Computed values

| formula | symmetry | theory | result |
|---|---|---|---|
| YAgTe2O8 | I-4 | DFT-r2SCAN | mean on-site force constant Φii of Ag 70 N/m; mean on-site force constant Φii of Y 173 N/m; mean on-site force constant Φii of Te 735 N/m; mean on-site force constant Φii of O 216 N/m |
| GeV4Te4S4 | F-43m | DFT-r2SCAN | mean on-site force constant Φii of Ge 176 N/m; mean on-site force constant Φii of V 167 N/m; mean on-site force constant Φii of Te 116 N/m; mean on-site force constant Φii of S 140 N/m |
| zabuyelite (lithium carbonate) | - | DFT-r2SCAN | mean on-site force constant Φii of Li 81 N/m; mean on-site force constant Φii of C 920 N/m; mean on-site force constant Φii of O 403 N/m |
| Sr2GdRuO6 | P21/c | DFT-r2SCAN | mean on-site force constant Φii of Sr 97 N/m; mean on-site force constant Φii of Gd 247 N/m; mean on-site force constant Φii of Ru 548 N/m; mean on-site force constant Φii of O 167 N/m |
| ScAlV2O6 | P1 | r²SCAN+U | mean on-site force constant Φii of Sc 262 N/m; mean on-site force constant Φii of Al 265 N/m; mean on-site force constant Φii of V 309 N/m; mean on-site force constant Φii of O 221 N/m |
| RbEu3F10 | Fm-3m | DFT-r2SCAN | mean on-site force constant Φii of Rb 34 N/m; mean on-site force constant Φii of Eu 255 N/m; mean on-site force constant Φii of F 88 N/m |
| MnVO(PO4) | P-1 | r²SCAN+U | mean on-site force constant Φii of Mn 152 N/m; mean on-site force constant Φii of V 309 N/m; mean on-site force constant Φii of P 976 N/m; mean on-site force constant Φii of O 314 N/m |
| Ba4OF6 | P42/nmc | DFT-r2SCAN | mean on-site force constant Φii of Ba 112 N/m; mean on-site force constant Φii of O 92 N/m; mean on-site force constant Φii of F 53 N/m |
| thallium(I) phosphate | P63 | DFT-r2SCAN | mean on-site force constant Φii of Tl 54 N/m; mean on-site force constant Φii of P 917 N/m; mean on-site force constant Φii of O 282 N/m |
| Mg5Pd10Si16 | F-43m | DFT-r2SCAN | mean on-site force constant Φii of Mg 52 N/m; mean on-site force constant Φii of Pd 158 N/m; mean on-site force constant Φii of Si 164 N/m |
| Co2(SeO3)F2 | Pnma | r²SCAN+U | mean on-site force constant Φii of Co 179 N/m; mean on-site force constant Φii of Se 536 N/m; mean on-site force constant Φii of O 236 N/m; mean on-site force constant Φii of F 101 N/m |
| Ba8Te4Se3S | R-3m | r²SCAN+rVV10 | mean on-site force constant Φii of Ba 63 N/m; mean on-site force constant Φii of Te 61 N/m; mean on-site force constant Φii of Se 55 N/m; mean on-site force constant Φii of S 46 N/m |
| CaRh2B2 | Fddd | DFT-r2SCAN | mean on-site force constant Φii of Ca 68 N/m; mean on-site force constant Φii of Rh 281 N/m; mean on-site force constant Φii of B 178 N/m |
| La2P3N7 | C2/c | DFT-r2SCAN | mean on-site force constant Φii of La 179 N/m; mean on-site force constant Φii of P 721 N/m; mean on-site force constant Φii of N 371 N/m |
| VO(SeO3)·H2O | P-1 | r²SCAN+U+rVV10 | mean on-site force constant Φii of V 492 N/m; mean on-site force constant Φii of H 273 N/m; mean on-site force constant Φii of Se 524 N/m; mean on-site force constant Φii of O 322 N/m |
| Cu2AlBSe4 | I-4 | DFT-r2SCAN | mean on-site force constant Φii of Cu 67 N/m; mean on-site force constant Φii of Al 173 N/m; mean on-site force constant Φii of B 178 N/m; mean on-site force constant Φii of Se 175 N/m |
| Ag7NiF12 | R-3 | r²SCAN+U | mean on-site force constant Φii of Ag 120 N/m; mean on-site force constant Φii of Ni 237 N/m; mean on-site force constant Φii of F 69 N/m |
| BaLa2Ta2N6 | I4/mmm | DFT-r2SCAN | mean on-site force constant Φii of Ba 100 N/m; mean on-site force constant Φii of La 157 N/m; mean on-site force constant Φii of Ta 453 N/m; mean on-site force constant Φii of N 193 N/m |
| Gd2HfO5 | Cmcm | DFT-r2SCAN | mean on-site force constant Φii of Gd 263 N/m; mean on-site force constant Φii of Hf 354 N/m; mean on-site force constant Φii of O 182 N/m |
| B2AsP | P-4m2 | DFT-r2SCAN | mean on-site force constant Φii of B 291 N/m; mean on-site force constant Φii of As 344 N/m; mean on-site force constant Φii of P 346 N/m |
| SrMn(SeO4)2 | R-3 | r²SCAN+U | mean on-site force constant Φii of Sr 49 N/m; mean on-site force constant Φii of Mn 127 N/m; mean on-site force constant Φii of Se 951 N/m; mean on-site force constant Φii of O 258 N/m |
| ZnAl2Te2Se2 | P1 | r²SCAN+rVV10 | mean on-site force constant Φii of Zn 88 N/m; mean on-site force constant Φii of Al 154 N/m; mean on-site force constant Φii of Te 124 N/m; mean on-site force constant Φii of Se 128 N/m |
| Ag2FeGaO4 | P-3m1 | r²SCAN+U | mean on-site force constant Φii of Ag 138 N/m; mean on-site force constant Φii of Fe 238 N/m; mean on-site force constant Φii of Ga 255 N/m; mean on-site force constant Φii of O 206 N/m |
| MgZnTeSe | R3m | r²SCAN+rVV10 | mean on-site force constant Φii of Mg 90 N/m; mean on-site force constant Φii of Zn 93 N/m; mean on-site force constant Φii of Te 121 N/m; mean on-site force constant Φii of Se 115 N/m |